cubic boron nitride in F-43m, no. 216, vacancy–O complex (V_N–O_N), charge +1, spin 1/2, about Cs symmetry, nucleus: B with 2 N at 1.56 Å and 1 B at 1.93 Å, with the most spin / HSE06 (remark: this charge is never the stable one) / ¹¹B quadrupolar coupling constant C_Q 1.56 MHz / η_Q 0.40 / spin-up minus spin-down electron count in the atom's Voronoi cell 0.341 electrons / s-orbital spin population in the atom's PAW sphere 0.014 electrons / p-orbital spin population in the atom's PAW sphere 0.207 electrons